DFT results

Calculations on MgSnTeO6 (P-31c) with DFT-r2SCAN yield a CBM effective mass of 0.35 m_0.